r2SCAN gives CaMn2F6 in P42/mnm a net moment of 0.00 μB per atom.

r²SCANh predicts that Ag4NiIr3(SO4)8 in P-1 (remark: the magnetic order is undecided) has a net moment of 0.02 μB per atom.

PBEsol gives Ta3Ge2 in No. 127 a net moment of 0.00 μB per atom.

r2SCAN gives Zn15Ag2Na2 in No. 166 a net moment of 0.00 μB per atom.